Relaxed structures from a DFT study of the reaction Sb2(g) → Sb2* (adsorption of a growth species) on clean InP(001)-2×4 with mixed dimers

They can include metastable forms, forms that only their symmetry keeps from distorting, and reference structures, such as a clean host or a free molecule. Many lattices were held, and may come from another functional. Learned potentials proposed many of the starting structures, and made any amorphous part.

A slab (24 H, 50 In, 50 P and 2 Sb atoms), relaxed in r2SCAN+rVV10 with the first 56 atoms held:
126
Lattice="16.6476 0 0 0 16.6476 0 0 0 22.5" pbc="T T F"
H 0.994 0 6
H 3.168 0 6
H 7.33 0 6
H 9.317 0 6
H 11.492 0 6
H 15.654 0 6
H 3.168 4.162 6
H 5.155 4.162 6
H 7.33 4.162 6
H 11.492 4.162 6
H 13.479 4.162 6
H 15.654 4.162 6
H 0.994 8.324 6
H 3.168 8.324 6
H 7.33 8.324 6
H 9.317 8.324 6
H 11.492 8.324 6
H 15.654 8.324 6
H 3.168 12.486 6
H 5.155 12.486 6
H 7.33 12.486 6
H 11.492 12.486 6
H 13.479 12.486 6
H 15.654 12.486 6
P 2.081 0 6.929
P 6.243 0 6.929
P 10.405 0 6.929
P 14.567 0 6.929
P 2.081 4.162 6.929
P 6.243 4.162 6.929
P 10.405 4.162 6.929
P 14.567 4.162 6.929
P 2.081 8.324 6.929
P 6.243 8.324 6.929
P 10.405 8.324 6.929
P 14.567 8.324 6.929
P 2.081 12.486 6.929
P 6.243 12.486 6.929
P 10.405 12.486 6.929
P 14.567 12.486 6.929
In 2.081 2.081 8.4
In 6.243 2.081 8.4
In 10.405 2.081 8.4
In 14.567 2.081 8.4
In 2.081 6.243 8.4
In 6.243 6.243 8.4
In 10.405 6.243 8.4
In 14.567 6.243 8.4
In 2.081 10.405 8.4
In 6.243 10.405 8.4
In 10.405 10.405 8.4
In 14.567 10.405 8.4
In 2.081 14.567 8.4
In 6.243 14.567 8.4
In 10.405 14.567 8.4
In 14.567 14.567 8.4
P 4.173 2.066 9.848
P 8.343 6.209 9.844
P 12.513 10.394 9.842
P 0.016 2.093 9.915
P 12.514 2.091 9.865
P 8.345 2.162 9.888
P 0.03 6.166 9.909
P 4.172 6.237 9.858
P 12.508 6.267 9.861
P 4.175 10.382 9.851
P 0.029 10.474 9.887
P 8.344 10.464 9.88
P 0.024 14.548 9.933
P 8.349 14.502 9.854
P 4.171 14.576 9.856
P 12.514 14.565 9.881
In 8.376 16.637 11.24
In 4.224 0.007 11.304
In 12.636 0.016 11.308
In 4.219 4.139 11.334
In 0.15 8.331 11.264
In 4.269 8.312 11.304
In 8.371 8.319 11.279
In 12.57 8.341 11.316
In 4.227 12.473 11.316
In 0.045 0.007 11.432
In 8.408 4.226 11.431
In 12.494 4.194 11.35
In 12.466 12.445 11.351
In 8.45 12.499 11.441
In 0.083 4.116 11.479
In 0.134 12.496 11.465
P 10.472 8.316 12.706
P 14.723 8.338 12.74
P 6.314 16.57 12.719
P 10.491 16.579 12.674
P 6.315 8.21 12.768
P 6.311 12.531 12.829
P 2.178 0.054 12.928
P 14.561 4.099 12.936
P 6.295 4.23 12.873
P 10.466 4.239 12.939
P 2.165 8.39 12.864
P 14.596 12.506 12.889
P 14.619 0.06 12.995
P 2.173 4.062 12.973
P 2.206 12.439 12.986
P 10.476 12.432 12.978
In 3.089 6.252 13.894
In 3.215 14.595 13.946
In 13.547 14.604 14.015
In 14.124 6.302 14.098
In 3.387 10.368 14.106
In 14.041 10.35 14.098
In 3.428 2.04 14.154
In 6.476 2.024 14.162
In 10.288 1.997 14.179
In 13.347 2.066 14.181
In 6.367 10.349 14.181
In 10.443 6.372 14.424
In 10.258 10.248 14.394
In 10.703 14.588 14.433
In 6.031 14.576 14.452
In 5.834 6.23 14.564
In 8.108 7.502 15.508
In 8.369 15.763 15.503
P 8.377 1.658 15.842
P 8.171 10.024 15.907
Sb 12.593 6.887 16.297
Sb 12.454 9.772 16.267

A slab (24 H, 50 In, 50 P and 2 Sb atoms), relaxed in r2SCAN+rVV10 with the first 56 atoms held:
126
Lattice="16.6476 0 0 0 16.6476 0 0 0 22.5" pbc="T T F"
H 0.994 0 6
H 3.168 0 6
H 7.33 0 6
H 9.317 0 6
H 11.492 0 6
H 15.654 0 6
H 3.168 4.162 6
H 5.155 4.162 6
H 7.33 4.162 6
H 11.492 4.162 6
H 13.479 4.162 6
H 15.654 4.162 6
H 0.994 8.324 6
H 3.168 8.324 6
H 7.33 8.324 6
H 9.317 8.324 6
H 11.492 8.324 6
H 15.654 8.324 6
H 3.168 12.486 6
H 5.155 12.486 6
H 7.33 12.486 6
H 11.492 12.486 6
H 13.479 12.486 6
H 15.654 12.486 6
P 2.081 0 6.929
P 6.243 0 6.929
P 10.405 0 6.929
P 14.567 0 6.929
P 2.081 4.162 6.929
P 6.243 4.162 6.929
P 10.405 4.162 6.929
P 14.567 4.162 6.929
P 2.081 8.324 6.929
P 6.243 8.324 6.929
P 10.405 8.324 6.929
P 14.567 8.324 6.929
P 2.081 12.486 6.929
P 6.243 12.486 6.929
P 10.405 12.486 6.929
P 14.567 12.486 6.929
In 2.081 2.081 8.4
In 6.243 2.081 8.4
In 10.405 2.081 8.4
In 14.567 2.081 8.4
In 2.081 6.243 8.4
In 6.243 6.243 8.4
In 10.405 6.243 8.4
In 14.567 6.243 8.4
In 2.081 10.405 8.4
In 6.243 10.405 8.4
In 10.405 10.405 8.4
In 14.567 10.405 8.4
In 2.081 14.567 8.4
In 6.243 14.567 8.4
In 10.405 14.567 8.4
In 14.567 14.567 8.4
P 4.173 2.074 9.849
P 12.51 2.066 9.846
P 8.342 6.205 9.841
P 0.03 2.074 9.887
P 8.34 2.141 9.874
P 0.033 6.241 9.909
P 4.173 6.243 9.86
P 12.511 6.264 9.859
P 0.017 10.444 9.922
P 4.174 10.385 9.851
P 12.516 10.381 9.86
P 8.352 10.452 9.893
P 0.023 14.506 9.935
P 4.17 14.569 9.855
P 8.351 14.553 9.858
P 12.51 14.596 9.881
In 4.24 0.004 11.292
In 8.42 0.02 11.305
In 12.588 0.037 11.347
In 0.205 4.145 11.348
In 4.233 4.148 11.339
In 12.432 4.159 11.304
In 4.259 8.32 11.307
In 8.406 8.296 11.295
In 12.649 8.315 11.339
In 4.202 12.469 11.321
In 12.494 12.473 11.326
In 8.37 4.197 11.396
In 0.047 8.348 11.411
In 8.417 12.532 11.396
In 0.086 16.626 11.384
In 0.068 12.464 11.516
P 14.653 4.141 12.659
P 10.541 8.233 12.739
P 6.313 16.577 12.72
P 10.506 0.054 12.792
P 6.327 8.218 12.76
P 6.304 12.539 12.822
P 2.181 0.045 12.907
P 6.292 4.232 12.878
P 10.407 4.176 12.867
P 2.172 8.398 12.895
P 10.453 12.544 12.913
P 14.655 16.61 12.94
P 2.181 4.083 12.967
P 14.634 8.375 13.004
P 2.192 12.425 12.997
P 14.538 12.417 12.958
In 3.112 6.263 13.912
In 3.203 14.583 13.938
In 13.519 14.535 14.024
In 3.403 2.038 14.124
In 14.058 2.141 14.072
In 14.112 6.15 14.083
In 3.416 10.374 14.133
In 6.403 2.025 14.187
In 10.243 10.323 14.193
In 6.437 10.358 14.159
In 13.325 10.384 14.2
In 10.289 2.106 14.391
In 10.466 6.206 14.432
In 6.015 14.584 14.447
In 10.673 14.667 14.476
In 5.868 6.247 14.559
In 8.191 7.476 15.476
In 8.304 15.818 15.538
P 8.23 1.693 15.9
P 8.318 10.011 15.854
Sb 12.476 2.666 16.256
Sb 12.593 5.55 16.297

A slab (24 H, 50 In, 50 P and 2 Sb atoms), relaxed in r2SCAN+rVV10 with the first 56 atoms held:
126
Lattice="16.6476 0 0 0 16.6476 0 0 0 22.5" pbc="T T F"
H 0.994 0 6
H 3.168 0 6
H 7.33 0 6
H 9.317 0 6
H 11.492 0 6
H 15.654 0 6
H 3.168 4.162 6
H 5.155 4.162 6
H 7.33 4.162 6
H 11.492 4.162 6
H 13.479 4.162 6
H 15.654 4.162 6
H 0.994 8.324 6
H 3.168 8.324 6
H 7.33 8.324 6
H 9.317 8.324 6
H 11.492 8.324 6
H 15.654 8.324 6
H 3.168 12.486 6
H 5.155 12.486 6
H 7.33 12.486 6
H 11.492 12.486 6
H 13.479 12.486 6
H 15.654 12.486 6
P 2.081 0 6.929
P 6.243 0 6.929
P 10.405 0 6.929
P 14.567 0 6.929
P 2.081 4.162 6.929
P 6.243 4.162 6.929
P 10.405 4.162 6.929
P 14.567 4.162 6.929
P 2.081 8.324 6.929
P 6.243 8.324 6.929
P 10.405 8.324 6.929
P 14.567 8.324 6.929
P 2.081 12.486 6.929
P 6.243 12.486 6.929
P 10.405 12.486 6.929
P 14.567 12.486 6.929
In 2.081 2.081 8.4
In 6.243 2.081 8.4
In 10.405 2.081 8.4
In 14.567 2.081 8.4
In 2.081 6.243 8.4
In 6.243 6.243 8.4
In 10.405 6.243 8.4
In 14.567 6.243 8.4
In 2.081 10.405 8.4
In 6.243 10.405 8.4
In 10.405 10.405 8.4
In 14.567 10.405 8.4
In 2.081 14.567 8.4
In 6.243 14.567 8.4
In 10.405 14.567 8.4
In 14.567 14.567 8.4
P 12.515 2.072 9.846
P 12.5 6.229 9.823
P 12.502 10.401 9.826
P 8.342 14.521 9.848
P 0.023 2.083 9.901
P 4.17 2.077 9.859
P 8.34 2.174 9.895
P 0.02 6.136 9.902
P 8.341 6.224 9.857
P 4.191 6.3 9.891
P 4.193 10.367 9.86
P 8.34 10.425 9.912
P 0.024 10.488 9.891
P 4.174 14.518 9.897
P 0.021 14.578 9.912
P 12.522 14.584 9.851
In 0.008 8.308 11.244
In 12.581 8.31 11.235
In 8.374 0.003 11.253
In 12.641 0.012 11.299
In 4.184 4.184 11.329
In 12.52 4.163 11.317
In 12.539 12.475 11.309
In 4.219 16.64 11.293
In 0.039 0.016 11.432
In 8.395 4.246 11.44
In 8.413 8.275 11.356
In 4.387 8.372 11.389
In 4.217 12.383 11.396
In 8.456 12.513 11.403
In 0.05 12.555 11.446
In 0.061 4.077 11.485
P 2.17 8.345 12.686
P 14.585 8.359 12.707
P 6.302 16.561 12.723
P 10.494 16.598 12.66
P 10.554 8.307 12.754
P 2.179 0.068 12.923
P 14.562 4.095 12.903
P 6.267 4.244 12.883
P 10.483 4.227 12.893
P 14.585 12.444 12.909
P 6.335 12.516 12.897
P 10.524 12.537 12.864
P 14.621 0.055 12.987
P 2.163 4.103 12.973
P 6.387 8.218 12.999
P 2.139 12.49 12.976
In 7.143 10.413 14.043
In 3.209 14.633 14.013
In 13.598 14.564 13.958
In 13.38 2.084 14.133
In 1.417 10.305 14.092
In 6.465 2.02 14.161
In 10.352 2.009 14.175
In 3.402 2.068 14.168
In 1.911 6.336 14.239
In 14.373 6.314 14.222
In 5.087 6.201 14.259
In 11.413 6.242 14.253
In 14.014 10.289 14.338
In 11.034 10.428 14.251
In 10.773 14.621 14.403
In 6.069 14.599 14.5
In 9.294 7.772 15.46
In 8.445 15.786 15.494
P 8.4 1.679 15.813
P 8.885 10.259 15.821
Sb 16.471 6.847 16.142
Sb 16.287 9.733 16.16

A slab (24 H, 50 In, 50 P and 2 Sb atoms), relaxed in r2SCAN+rVV10 with the first 56 atoms held:
126
Lattice="16.6476 0 0 0 16.6476 0 0 0 22.5" pbc="T T F"
H 0.994 0 6
H 3.168 0 6
H 7.33 0 6
H 9.317 0 6
H 11.492 0 6
H 15.654 0 6
H 3.168 4.162 6
H 5.155 4.162 6
H 7.33 4.162 6
H 11.492 4.162 6
H 13.479 4.162 6
H 15.654 4.162 6
H 0.994 8.324 6
H 3.168 8.324 6
H 7.33 8.324 6
H 9.317 8.324 6
H 11.492 8.324 6
H 15.654 8.324 6
H 3.168 12.486 6
H 5.155 12.486 6
H 7.33 12.486 6
H 11.492 12.486 6
H 13.479 12.486 6
H 15.654 12.486 6
P 2.081 0 6.929
P 6.243 0 6.929
P 10.405 0 6.929
P 14.567 0 6.929
P 2.081 4.162 6.929
P 6.243 4.162 6.929
P 10.405 4.162 6.929
P 14.567 4.162 6.929
P 2.081 8.324 6.929
P 6.243 8.324 6.929
P 10.405 8.324 6.929
P 14.567 8.324 6.929
P 2.081 12.486 6.929
P 6.243 12.486 6.929
P 10.405 12.486 6.929
P 14.567 12.486 6.929
In 2.081 2.081 8.4
In 6.243 2.081 8.4
In 10.405 2.081 8.4
In 14.567 2.081 8.4
In 2.081 6.243 8.4
In 6.243 6.243 8.4
In 10.405 6.243 8.4
In 14.567 6.243 8.4
In 2.081 10.405 8.4
In 6.243 10.405 8.4
In 10.405 10.405 8.4
In 14.567 10.405 8.4
In 2.081 14.567 8.4
In 6.243 14.567 8.4
In 10.405 14.567 8.4
In 14.567 14.567 8.4
P 4.17 2.065 9.839
P 12.516 2.063 9.838
P 8.343 6.217 9.84
P 8.342 14.526 9.829
P 0.022 2.1 9.911
P 8.344 2.131 9.86
P 0.023 6.209 9.944
P 4.178 6.266 9.873
P 12.51 6.272 9.872
P 0.023 10.446 9.915
P 4.179 10.371 9.863
P 8.345 10.446 9.884
P 12.51 10.369 9.862
P 0.024 14.532 9.944
P 4.169 14.581 9.851
P 12.518 14.589 9.851
In 4.225 0.01 11.304
In 12.644 0.013 11.309
In 4.189 4.144 11.309
In 12.523 4.147 11.299
In 8.376 8.307 11.297
In 4.197 12.478 11.303
In 12.523 12.481 11.293
In 8.376 16.635 11.254
In 0.05 0.008 11.421
In 8.409 4.192 11.36
In 0.047 8.347 11.407
In 4.267 8.326 11.361
In 12.596 8.329 11.368
In 8.41 12.523 11.38
In 0.089 4.129 11.476
In 0.095 12.474 11.493
P 6.313 16.582 12.72
P 10.495 16.591 12.662
P 6.31 4.171 12.782
P 10.456 4.18 12.827
P 6.358 8.256 12.832
P 10.447 8.267 12.783
P 6.297 12.561 12.789
P 10.475 12.567 12.829
P 2.183 0.06 12.929
P 14.576 4.089 12.912
P 2.167 8.385 12.925
P 14.566 12.44 12.93
P 14.627 0.057 12.99
P 2.184 4.09 12.98
P 14.637 8.384 12.99
P 2.204 12.441 12.997
In 13.604 6.232 13.931
In 3.175 6.254 13.933
In 3.224 14.599 13.945
In 13.566 14.577 13.948
In 3.437 2.06 14.128
In 13.345 2.078 14.125
In 3.41 10.38 14.113
In 13.376 10.407 14.118
In 6.471 2.028 14.186
In 10.307 2.006 14.175
In 6.415 10.426 14.191
In 10.367 10.409 14.19
In 5.997 6.19 14.378
In 10.78 6.227 14.377
In 6.042 14.585 14.446
In 10.744 14.626 14.428
In 8.387 15.769 15.482
P 8.393 1.666 15.841
P 8.391 10.674 15.823
In 8.38 8.323 16.528
Sb 6.913 6.009 16.997
Sb 9.88 6.032 17
